Simulation summary

We ran HSE06 on r²SCAN geometries on an In atom (bonded to 6 O; 3.77 Å from the defect) at an O vacancy (charge +2; the missing O was bonded to 2 In and 1 Ga; nearest metals In at 1.4 Å, In at 2.5 Å, Zn at 2.9 Å, Ga at 3.0 Å and Zn at 3.3 Å) in amorphous oxide with a metal composition of In:Ga:Zn = 5:1:3 (remark: such values missed their lab check, which had only other elements; a learned potential made the glass; includes a lasting rearrangement of the glass) and found that its nuclear quadrupole interaction constant C_Q(¹¹⁵In) is -351 MHz. We ran HSE on C on O's site next to Zr on Al's site in alpha-Al2O3 (space group R-3c) (in its lowest form at each charge) (remark: not checked against measurements) and found that its minimum eigenvalue of the elastic dipole tensor P(q = -1), electron chemical potential at the VBM (positive for a defect that expands the host) is 18.5 eV, its P2 (principal elastic dipole components ordered P1 ≤ P2 ≤ P3, positive = expansive), q = -1, EF = E_VBM is 32.2 eV and its highest elastic dipole principal value for the defect with charge -1, Fermi level at the top of the valence band (expansion positive) is 35.0 eV. When the aqueous cleavage of the Si-O bond of Si(OH)2F-OSiH3 (a cluster model of SiO2) by H3PO4 (6 further explicit waters, etchant at 1 mol/L, an alternative to the lowest path found, associative path) is calculated with ωB97M-V/SMD//B3LYP-D4 (remark: this method missed its lab check), the activation free energy at 25 °C (largest rise from the reactants or any earlier minimum) is 66.2 kJ/mol. When the Ta_Ti defect in rutile titanium(IV) oxide (charge 0, spin 1/2, about C2v symmetry, nucleus: Ti with 6 O at 1.92 to 2.00 Å, 3.56 Å from the atom with the most spin, mean of 2 alike) is calculated with r²SCAN on HSE06 geometries (remark: not checked against measurements; the defect's images may have set the spin's place), the ⁴⁷Ti quadrupolar coupling constant is -13.5 MHz. When P on Si's site next to P on Si's site in β-Si3N4 (space group P63/m) (net spin 1 μB at charge -1 and 0 μB at charge -2) is calculated with HSE (remark: it has rearranged away from the named sites; one charge is never the lowest (negative U); such values missed their lab check), the lattice relaxation energy in charge state -1, starting from the relaxed structure of charge state -2 is 1.33 eV, the Huang–Rhys factor on the q = -1 potential energy surface, starting from the q = -2 structure is 27, the ħω_eff, charge state q = -1, along the -1/-2 configuration coordinate is 45 meV, the lattice relaxation energy in charge state -2, starting from the relaxed structure of charge state -1 is 1.29 eV, the Huang–Rhys factor on the q = -2 potential energy surface, starting from the q = -1 structure is 22 and the ħω_eff, charge state q = -2, along the -1/-2 configuration coordinate is 52 meV. We ran optB88-vdW//rev-vdW-DF2 on the conversion of one adsorbed N₂H₄ to 2 adsorbed NH₂ species on the molybdenum (321) surface precovered by C₆H₆ at an areal density of 1.2 per nm² (1.67 nm² cell) (remark: the same calculation in rev-vdW-DF2 missed its lab check on clean surfaces' barriers; any barrier to entering the layer is left out; no saddle was found on the path) and found that its E_max(proposed path) − E(gas-phase reactant) is -1.69 eV. We ran DD-PBE0 on HSE06 geometries on the (Sn_Hf + Sr_Hf) complex in monoclinic hafnium dioxide (charge -1, spin 1/2, about C1 symmetry, nucleus: Sr with 7 O at 2.27 to 2.52 Å, part of the defect, 4.45 Å from the atom with the most spin) (remark: this charge is never the stable one; the sign means little, as η is near 1) and found that its ⁸⁷Sr quadrupolar coupling constant CQ is 80.1 MHz. We ran r²SCAN on dissolved Ni in ZrSi2 (space group Cmcm) (rich limits set by the pure elements or spontaneous vacancies, ignoring other compounds) (remark: not checked against measurements) and found that its equilibrium interstitial diffusion activation energy Q in the Zr-rich limit, measured from its lowest-energy site is 3.11 eV and its equilibrium interstitial diffusion activation energy Q in the Si-rich limit, measured from its lowest-energy site is 3.11 eV. We ran transition-state theory on HSE06-D3(BJ)//r²SCAN+rVV10 with a CCSD(T) cluster correction on the reaction O-H* + ZnEt2 → O-ZnEt* + C2H6 (first ligand exchange) on α-cristobalite SiO₂ (101) bearing 2.4 Me3SiO groups/nm² and 2.4 OH/nm² (1.63 nm² cell) (remark: r2SCAN+rVV10 missed its lab check on barriers) and found that its log10 reaction rate (s⁻¹ per free site, from the gas, 1 Torr, 100 °C) is -3.7, its log10 reaction rate (s⁻¹ per free site, from the gas, 1 Torr, 200 °C) is -3.1, its log10 reaction rate (s⁻¹ per free site, from the gas, 1 Torr, 300 °C) is -2.7, its log10 reaction rate (s⁻¹ per free site, from the gas, 1 Torr, 400 °C) is -2.3, its log10 of the first-order rate constant in s⁻¹ for barrier crossing from the adsorbed state at 100 °C is 0.1 and its log10 of the first-order rate constant in s⁻¹ for barrier crossing from the adsorbed state at 200 °C is 2.6. We ran HSE on Al on Zr's site next to Ta on Hf's site in HfZrO4 (space group Pc) (an ordered alloy, in its lowest form at each charge) (remark: the supercell may bias an open shell's anisotropy; its two charges lie on unlike sites or axes; not checked against measurements) and found that its ε(-1/-2) − E_VBM at ΔV/V = -1.5% (hydrostatic) is 5.337 eV, its ε(-1/-2) − E_VBM at ΔV/V = +1.5% (hydrostatic) is 5.090 eV, its (-1/-2) charge transition level above the VBM at -2% biaxial strain in the (001) plane is 5.467 eV, its ε(-1/-2) − E_VBM under [100] uniaxial stress at -1% strain is 5.252 eV and its ε(-1/-2) − E_VBM under [100] uniaxial stress at +1% strain is 5.166 eV. When Mn on Ga's site next to interstitial H in wurtzite GaN (space group P63mc) (net spin 4 μB at charge +1 and 5 μB at charge 0) is calculated with r²SCAN, the configuration-coordinate difference ΔQ between the q = +1 and q = 0 equilibrium geometries is 1.61 amu^½ Å and the ΔR_max between charge states +1 and 0 is 0.17 Å. We ran RPBE//r²SCAN+rVV10 on the removal of one surface atom as InCl3(g) on initially bare a-InGaZnO₄ after replacement of 6.0 O/nm² with Cl (2 Cl per O replaced) (1.16 nm² cell) (remark: not checked against measurements; a rebuilt layer, which a real surface needn't reach; an upper bound; one patch of a glass that a learned potential made) and found that its removal energy at the easiest site found, with any ligands taken from the surface is -0.27 eV.